Calculated properties

Compound & Space group & Case & Method & Perpendicular strain ε$_{⊥}$ along the (0001) normal [%] \\
\hline
ordered LiTa$_{0.5}$Nb$_{0.5}$S$_{3}$ & R3, No. 146 & -2% (0001) biaxial strain & PBE & 1.500 \\